First-principles data

When ZnSiN2 (zinc silicon nitride) (space group P3m1) is calculated with PET-MAD-S 1.6+D3(BJ) (machine-learned potential), the minimum optical phonon frequency ω_min at the Γ point (imaginary modes negative) is 179.4 1/cm.
When ordered Cd0.2Zn0.8O (space group Cm) is calculated with GGA-PBE, the unit-cell edge length a is 5.761 Å, the length of lattice vector b is 3.326 Å and the c lattice constant is 13.94 Å.
We ran r²SCAN on LuYO3 (lutetium yttrium oxide) (space group Cm) and found that its mean Lu–neighbor distance (4 nearest neighbors) is 2.186 Å.
When Sc4AlGaN6 (scandium aluminum gallium nitride) (space group Cm) is calculated with r²SCAN (remark: doubtful: it includes the strain energy of another functional's geometry), the mixing enthalpy with respect to C2/m Sc5GaN6 and C2/m Al5GaN6 is 48.29 meV atom⁻¹.
When a (101)-oriented surface of YCo2B2 (yttrium cobalt boride) (space group I4/mmm) (6.6 Å thin film) is calculated with PET-OMat-S (machine-learned potential), the surface energy is 2.4 J/m².
When Nb3CN2 (space group Amm2) is calculated with PET-OMat-S (machine-learned potential), the bulk modulus B is 296 GPa.
When ordered Sc0.75Al0.25N (space group R-3m) is calculated with r²SCAN, the E_f is -1.9 eV per atom.
In the lab, ScAlO3 (Pnma) shows a longitudinal speed of sound of 9.25 km/s (polycrystal, bulk density 4.15 g/cm3). In the lab, ScAlO3 (perovskite, Pnma) shows a transverse speed of sound of 5.72 km/s (isotropic aggregate value). We ran SevenNet-l3i5 (machine-learned potential) on ScAlO3 (scandium orthoaluminate) (space group R32) and found that its elastic modulus C44 is 90.80 GPa, its isotropic Poisson ratio (VRH) is 0.290, its aggregate compressional wave velocity VP is 9.167 km s⁻¹, its polycrystalline shear wave velocity is 4.989 km s⁻¹ and its Debye temperature from elastic constants is 760.6 K.
When a neutral germanium antisite on the silicon site (Ge_Si) in C3GeSi4 (space group P-43m) (32-atom simulation cell, with respect to the elemental phases) is calculated with PET-OMat-S (machine-learned potential), the formation enthalpy is 0.8 eV.
We ran HSE06@PBE on the (010) surface of Na5LiC6 (space group Imm2) (12.1 Å film) and found that its calculated minimum direct band gap is 4.664 eV.
We ran WC on a 2D sheet of BiFS2Sr and found that its E_vac − E_VBM is 5.1 eV.
In the lab, CdS (P63mc) shows a band gap of 2.41 eV (wurtzite, direct). When hexagonal cadmium(II) sulfide is calculated with GGA-PBEsol, the calculated band gap is 1.0 eV.
When lead replacing antimony (Pb_Sb) in Y2Pt2BiSb (yttrium platinum bismuth antimonide) (space group R3m) (site fraction 1/4) is calculated with GGA-PBE, the unit-cell edge length a is 4.735 Å, the average nearest-neighbor distance at the 4-coordinate dopant site is 2.918 Å and the relative change in mean atomic volume is 0.812 %.
We ran PBE0 on tantalum replacing thorium (Ta_Th) in zircon-type thorium orthogermanate (site fraction 1/6) and found that its calculated largest spacing between adjacent energy levels near the Fermi level is 3.505 eV, its calculated energy separation between the highest filled and lowest empty states is 2.495 eV and its total magnetization of the cell is 1 Bohr magnetons.
When ordered Sn0.25Si0.75C (space group P-43m) is calculated with PBEsol+D3(BJ), the calculated band gap is 1.7 eV.
We ran PBE+D3(BJ) on PtPdS4 (platinum palladium sulfide) (space group P2/m) and found that its density of electronic states g(E) within roughly 0.2 eV on either side of the Fermi level is 0.217 states/eV per atom.
We ran PBE+D3(BJ) on a 2D sheet of H2O6V2Zr (space group P-3m1) (2 monolayers) and found that its electron affinity is 5.2 eV.
We ran GGA-PBE on Ti2CO6 (space group C222) and found that its ρ_calc is 2.438 g/cc, its mean nearest-neighbour distance is 1.579 Å, its unit-cell edge length a is 5.482 Å, its length of lattice vector b is 8.751 Å, its c lattice constant is 5.785 Å and its mean Ti–neighbor distance (4 nearest neighbors) is 1.816 Å.
We ran GGA-PBEsol on InAlS3 (indium aluminum sulfide) (space group R32) and found that its mean atomic volume is 19 Å3/atom.
When a neutral As vacancy (site 1 of 2) in Al4As3Sb (space group Amm2) (32-atom cell) is calculated with GGA-PBEsol, the calculated energy separation between the highest filled and lowest empty states is 0.000 eV.
When CuPt-type In0.5Al0.5P is calculated with PBEsol+D3(BJ), the E_f is -0.3 eV per atom.
We ran GGA-PBEsol on the neutral zirconium vacancy (V_Zr) in Br3Cs2I3Zr (space group R3m) (36 atoms per supercell) and found that its total magnetization of the cell is 2 Bohr magnetons and its maximum atom-resolved spin moment is 0.608 Bohr magnetons.
We ran PET-MAD-S 1.6 (machine-learned potential) on NaAg3F4 (sodium silver fluoride) (space group Pm-3m) and found that its E_f is -1.6 eV per atom.
When ZrTi2N3 (zirconium titanium nitride) (space group P-3m1) is calculated with LDA, the density of electronic states g(E) within roughly 0.2 eV on either side of the Fermi level is 0.371 states/eV per atom.
When a (110)-oriented surface of CaV2O6 (calcium metavanadate) (space group C2/m) (6.9 Å thin film) is calculated with GGA-PBEsol, the calculated band gap is 2.7 eV.
As measured, Te (hexagonal, P3121) has a work function of 4.95 eV. We ran r2SCAN+D3(BJ) on a (0001)-oriented surface of Te (tellurium) (space group P3121) (11.9 Å thin film) and found that its work function is 5.6 eV.
When a (11-20)-oriented surface of ordered Sn0.25Si0.25Ge0.5 (space group P3m1) (film thickness: 6.2 Å, termination: H) is calculated with GGA-PBE (remark: doubtful: it includes the strain energy of another functional's geometry), the E_surf with the bulk solid and H2 molecules as reference states is 0.298 J/m².
When a 2D sheet of 3R-MoSSe (space group R3m) (3 monolayers) is calculated with PBE+D3(BJ), the cleaving energy is 0.6 J/m².
We ran PET-OMat-S (machine-learned potential) on Zr substituting for Ta in ferroelectric LiTaO3 (space group R3c) (1 in 8) and found that its substitution energy is 0.6 eV.
When a (100)-oriented surface of ordered PtSn0.5Si0.5 (space group Pmn21) (5.4 Å thin film) is calculated with GGA-PBEsol, the mean nearest-neighbour distance is 2.449 Å, the film thickness measured between the outermost atomic centers is 3.788 Å and the minimum atomic pair distance r_min is 2.364 Å.
When a neutral O interstitial in RhO2 (space group P42/mnm) (24-atom cell, O-rich) is calculated with GGA-PBEsol, the formation enthalpy is 3.0 eV.
When InLiO (space group P4/mmm) is calculated with LDA, the density of electronic states g(E) within roughly 0.4 eV on either side of the Fermi level is 0.165 states/eV per atom.